DFT results

Calculations on Lu_Ga at the 180° domain wall parallel to (21-30) in hexagonal wurtzite GaN (IDB*-type boundary kinked every 2½ cells, advancing by displacement of its kinks, defect in the 0 charge state, 87 Å² of wall per defect) with HSE06 on r²SCAN+rVV10 geometries (remark: not checked against measurements) yield a domain-wall step barrier through the defect, easier direction of 0.893 eV, an energy barrier for the domain wall to step through the defect in the harder direction of 0.905 eV, an overall barrier to wall passage through the defect, lower-barrier direction of 1.237 eV, a highest overall energy barrier for domain-wall motion past the defect in the harder direction of 1.307 eV and a domain-wall motion barrier without the defect, for the same wall area of 1.137 eV. With transition-state theory on RPBE//r²SCAN+rVV10, we obtain for the etch step *ReCl2 + *Cl → ReCl3(g) (the Re is an adatom, and takes Cl from the terrace) on Re(0001) with a terrace Cl coverage of 5.7 nm⁻² (surface area of 1.05 nm² per cell) (remark: not checked against measurements; the products lie above the transition state) a decimal logarithm of the rate constant for surmounting the barrier (s⁻¹) at T = 25 °C of -3.4, a decimal logarithm of the rate constant for surmounting the barrier (s⁻¹) at T = 250 °C of 3.5 and a decimal logarithm of the rate constant for surmounting the barrier (s⁻¹) at T = 600 °C of 7.1.